- ordered LiBaP₀.₅Sb₀.₅ (No. 187): r2SCAN hole mass (harmonic mean over directions) 0.332 m_e
- Al₂BaSe₄ (No. 66): r2SCAN (remark: doubtful: two programs disagree under PBEsol) hole mass (harmonic mean over directions) 0.752 m_e
- CoPS (No. 29): r2SCAN (remark: doubtful) hole mass (harmonic mean over directions) 0.518 m_e
- B₂NP (No. 31): PBEsol (remark: doubtful: the gap is so narrow that the bands may be inverted) hole mass (harmonic mean over directions) 0.370 m_e
- SrCaB4C4 (I422): PBEsol hole mass (harmonic mean over directions) 0.512 m_e, shear modulus (Hill average) 96.74 GPa, Young's modulus (Hill average) 235.2 GPa, highest zone-centre vibration of the computed cell 1282 cm⁻¹, energy of mixing from SrB2C2 and CaB2C2 in the I4/mcm structure 12.00 meV/atom, Poisson's ratio (Hill average) 0.216
- Ba₂GeO₂S₂ (No. 11): r2SCAN+D3(BJ) (remark: doubtful) hole mass (harmonic mean over directions) 1.067 m_e
- RaLi₂GeSe₄ (No. 121): PBEsol hole mass (harmonic mean over directions) 0.748 m_e
- AlAgMg₂S₄ (No. 121): LDA hole mass (harmonic mean over directions) 1.665 m_e